Computed values

amorphous indium gallium zinc oxide with an atomic ratio of In:Ga:Zn = 2:1:3, 24 In atoms, undefected host, quenched structure no. 3 by r2SCAN with semicore states (remark: such values missed their lab check, which had only other elements; a learned potential made the glass) -> mean absolute ¹¹⁵In NQCC (C_Q) over all In nuclei 198 MHz, ⟨abs(C_Q)⟩ of ¹¹⁵In over the 8 sites with 5 In–O bonds each 178 MHz, ⟨abs(C_Q)⟩ of ¹¹⁵In over the 14 sites with 6 In–O bonds each 210 MHz